r2SCAN gives the (11-20) surface of Y2SbTe [R-3m] (8.6 Å film) a mean distance to the nearest neighbour of 3.018 Å, a distance between the film's outermost nuclei of 7.050 Å and a shortest distance between two atoms of 2.938 Å. r2SCAN predicts that the (10-10) facet of Nb2ZnAl3 [P6_3/mmc] (4.4 Å thick) has a mean distance to the nearest neighbour of 2.584 Å, a distance between the film's outermost nuclei of 3.305 Å and a shortest distance between two atoms of 2.489 Å. r2SCAN predicts that the (100) surface of Sr2In3Bi2 [C2/m] (16.8 Å film) has a mean distance to the nearest neighbour of 3.184 Å, a distance between the film's outermost nuclei of 15.14 Å and a shortest distance between two atoms of 2.924 Å. r2SCAN gives the (100) facet of BaAu4As2 [C2/m] (12.0 Å thick) a mean distance to the nearest neighbour of 2.595 Å, a distance between the film's outermost nuclei of 11.06 Å and a shortest distance between two atoms of 2.402 Å. PBEsol gives the (110) facet of Fe3Co2Pt4Ni [Pmm2] (6.4 Å thick) a mean distance to the nearest neighbour of 2.532 Å, a distance between the film's outermost nuclei of 4.297 Å and a shortest distance between two atoms of 2.448 Å. PBEsol predicts that the (10-11) facet of Sn4SbP2 [R-3m] (7.0 Å thick) has a mean distance to the nearest neighbour of 2.701 Å, a distance between the film's outermost nuclei of 5.989 Å and a shortest distance between two atoms of 2.593 Å. PBEsol predicts that the (010) facet of Ba3Al2Ge4 [C2/m] (8.7 Å thick) has a mean distance to the nearest neighbour of 2.785 Å, a distance between the film's outermost nuclei of 6.952 Å and a shortest distance between two atoms of 2.502 Å. HSE06 predicts that the (100) facet of Hg3Zn2Te5 [I-4m2] (4.5 Å thick) has a mean distance to the nearest neighbour of 2.659 Å, a distance between the film's outermost nuclei of 2.836 Å and a shortest distance between two atoms of 2.580 Å.